Simulation summary

r2SCAN+rVV10 gives TlPbBr2Cl in Cmcm a conduction-band effective mass along a of 0.25 m_e, an electron effective mass along the b axis of 0.47 m_e and an electron effective mass m_e* along the c direction of 2.3 m_e.

r2SCAN meta-GGA predicts that the silver bismuth oxide Ag2BiO3 in Pnn2 has an electron effective mass along the b axis of 1.7 m_e, a conduction-band effective mass along a of 4.4 m_e and an electron effective mass m_e* along the c direction of 5.0 m_e.

r2SCAN meta-GGA predicts that Pb2Cu7(AsO4)6 in P-1 has an effective electron mass at 11° to the [110] direction of 4.8 m_e, an electron effective mass m_e* at 12° from c of 14 m_e and an electron effective mass m_e* at 25° from a of 21 m_e.

r2SCAN meta-GGA gives adamite (Zn2(AsO4)(OH)) an electron effective mass m_e* along the c direction of 0.35 m_e, an electron effective mass along the b axis of 0.37 m_e and a conduction-band effective mass along a of 0.40 m_e.

r2SCAN+rVV10 gives C14H12O8S4 in P-1 an effective electron mass at 3° to the [110] direction of 2.0 m_e, an effective electron mass at 13° to the [1−10] direction of 3.6 m_e and an electron mass 10° off the ab-plane normal of 18 m_e.

r2SCAN meta-GGA gives the thallium silver copper fluoride TlAg2CuF8 in I-4 an electron mass m* in the basal (ab) plane of 34 m_e.

r2SCAN+U gives the bismuth manganese tin oxide BiMn2SnO6 in P1 an electron effective mass m_e* at 3° from a of 2.6 m_e, an effective electron mass at 2° to the [01−1] direction of 5.6 m_e and an effective electron mass at 7° to the [1−1−1] direction of 35 m_e.

r2SCAN+rVV10 predicts that lanthanum diselenide in Pma2 has a conduction-band effective mass along a of 0.35 m_e, an electron effective mass along the b axis of 0.37 m_e and an electron effective mass m_e* along the c direction of 0.62 m_e.